{"formula": "Zr(NMe2)4 adsorbed on bare Cu(100)", "case": "coverage 0.99 per nm², intact", "xc": "r2SCAN+rVV10", "shortest bond from adsorbate Zr to surface Cu [Å]": 2.90, "shortest bond from adsorbate N to surface Cu [Å]": 2.08, "largest change in zirconium-nitrogen bond length on adsorption [Å]": 0.122, "largest change in carbon-nitrogen bond length on adsorption [Å]": 0.024}